| Formula | Space group | System | Method | Result |
|---|---|---|---|---|
| GeSi2C2Sn | Imm2 | at 9 GPa | r2SCAN | density of states within about 0.2 eV of the Fermi level 0.216 states/eV per atom |
| cubic TiSnSr2O6 | Fm-3m | - | PBEsol | density 5.764 g/cm³; mean distance to the nearest neighbour 2.126 Å; lattice constant a 7.961 Å; shortest distance from Sn to another atom 2.038 Å |